Calculated properties

formula; space group; functional; result
UPt2P2; P4/nmm; HISS; volume 17.0 Å³ per atom
RuIr2Si2; P-3m1; r2SCAN; calculated band gap 0.00 eV